Zn₃Hg₂S₄Se (space group Cm, no. 8), chlorine incorporated on the sulfur sublattice (Cl_S) (site 3 of 4), 1 of 20 replaced by DFT (PBEsol) => energy of substitution 0.35 eV
La3Co2Ni4 (space group C2/m), Ba substituting for La (site 2 of 2), 1 in 9 by DFT (PBEsol) => energy of substitution 1.38 eV